First-principles data

[DFT (r2SCAN)] Li₂ThPbSe₄ (space group #10): m_h* (harmonic average over directions) = 0.643 m_e
[hybrid DFT (HSE06)] Sn₄PbSeTe₄ (space group #8): m_h* (harmonic average over directions) = 0.080 m_e, alloy formation enthalpy from the C2/m parent compounds Pb₅SeTe₄ and Sn₅SeTe₄ = -2.683 meV/atom
[DFT (r2SCAN)] Cs2TeF4Br2 (space group I4/mmm) (remark: doubtful): m_h* (harmonic average over directions) = 1.144 m_e
[rev-vdW-DF2] Hf2Sn2PtS10 (space group P-3m1): m_h* (harmonic average over directions) = 1.580 m_e
[DFT (r2SCAN)] Na₂LiAs (space group #194): m_h* (harmonic average over directions) = 0.508 m_e
[rVV10] Zr2SSe3 (space group P-1): m_h* (harmonic average over directions) = 0.297 m_e
[TASK] calcium metatantalate (CaTa₂O₆) (space group #12) (remark: doubtful): m_h* (harmonic average over directions) = 1.425 m_e
[DFT-LDA] SrSnS2 (space group R-3m): m_h* (harmonic average over directions) = 0.288 m_e
[DFT-LDA] Cs₂GeCl₂I₂ (space group #139): m_h* (harmonic average over directions) = 0.403 m_e
[DFT (r2SCAN)] ScAuS₂ (space group #156): m_h* (harmonic average over directions) = 0.441 m_e
[DFT (PBEsol)] CsTlO₂ (space group #166) (remark: doubtful): m_h* (harmonic average over directions) = 1.371 m_e
[MN15-L] KAlS₂ (space group #122) (remark: doubtful): m_h* (harmonic average over directions) = 1.670 m_e
[DFT (r2SCAN)] SrSnN₂ (space group #122): m_h* (harmonic average over directions) = 0.739 m_e
[DFT (r2SCAN)] MgAlAsO (space group #29): m_h* (harmonic average over directions) = 0.960 m_e, max. Γ phonon freq. (computed cell) = 609.5 cm⁻¹
[r2SCAN+D3(BJ)] In₂IClBr₄ (space group #1): m_h* (harmonic average over directions) = 1.328 m_e, max. Γ phonon freq. (computed cell) = 243.2 cm⁻¹, alloy formation enthalpy from the Cm parent compounds InClBr₂ and InIBr₂ = 0.757 meV/atom
[r2SCAN+D4] Ga₆AlSb₇ (space group #160): m_h* (harmonic average over directions) = 0.074 m_e
[vdW-DF2] Ca2Zn3O5 (space group R-3m) (remark: doubtful): m_h* (harmonic average over directions) = 0.998 m_e
[r2SCAN+SOC] CdTiN2 (space group R-3m): m_h* (harmonic average over directions) = 0.341 m_e
[DFT (r2SCAN)] RbNaH₂I₄ (space group #23): m_h* (harmonic average over directions) = 1.091 m_e
[SG4] Cd3Be2S4Se (space group R3m): m_h* (harmonic average over directions) = 0.344 m_e
[hybrid DFT (HSE06)] MgBi₂O₆ (space group #12) (remark: doubtful): m_h* (harmonic average over directions) = 3.069 m_e
[DFT (PBEsol)] BaCaCdTe3 (space group Cmcm): m_h* (harmonic average over directions) = 0.328 m_e
[GAM] HfSe₂I₂ (space group #12): m_h* (harmonic average over directions) = 1.861 m_e
[HLE17] Ca₂MnI₆ (space group #162) (remark: doubtful): m_h* (harmonic average over directions) = 1.520 m_e
[DFT (r2SCAN)] RbKCd₂Cl₄Br₂ (space group #139): m_h* (harmonic average over directions) = 0.554 m_e, max. Γ phonon freq. (computed cell) = 275.7 cm⁻¹
[r2SCAN+D3(BJ)-ATM] Ca₆SeTe₅ (space group #12): m_h* (harmonic average over directions) = 0.360 m_e
[DFT (PBEsol)] Cd₃SSeTe (space group #44): m_h* (harmonic average over directions) = 0.148 m_e, G_VRH = 15.21 GPa, VRH-averaged elastic modulus E = 41.48 GPa, VRH Poisson's ratio = 0.363, polycrystalline P-wave velocity = 3.577 km s⁻¹
[DFT (r2SCAN)] Sr4SeS3 (space group Pm-3m): m_h* (harmonic average over directions) = 0.527 m_e, max. Γ phonon freq. (computed cell) = 204.0 cm⁻¹, alloy formation enthalpy from the Fm3̄m parent compounds SrS and SrSe = 10.94 meV/atom
[AM05] SnTaSbO₆ (space group #5): m_h* (harmonic average over directions) = 1.248 m_e
[DFT (PBEsol)] calcium pyroniobate (Ca₂Nb₂O₇) (space group #36): m_h* (harmonic average over directions) = 1.836 m_e, G_VRH = 56.83 GPa, VRH-averaged elastic modulus E = 145.5 GPa, VRH Poisson's ratio = 0.280, polycrystalline P-wave velocity = 6.477 km s⁻¹
[DFT (PBEsol)] K₂SrMg₂S₄ (space group #12): m_h* (harmonic average over directions) = 1.019 m_e, G_VRH = 12.29 GPa, VRH-averaged elastic modulus E = 31.63 GPa, VRH Poisson's ratio = 0.287, polycrystalline P-wave velocity = 4.138 km s⁻¹
[MS0] Ga2Al2BP5 (space group R3m): m_h* (harmonic average over directions) = 0.311 m_e